First-principles data

## B3CoMn (#63)
DFT (r2SCAN) results
shear modulus G: 165 GPa
Young's modulus E: 404 GPa

## Se2Zn (#113)
r²SCAN+rVV10 results
shear modulus G: 19 GPa
Young's modulus E: 46 GPa

## PdSnF6 (R-3)
DFT (r2SCAN) results
shear modulus G: 20 GPa
Young's modulus E: 49 GPa

## F6HgNa2 (#58)
DFT (r2SCAN) results
shear modulus G: 13 GPa
Young's modulus E: 35 GPa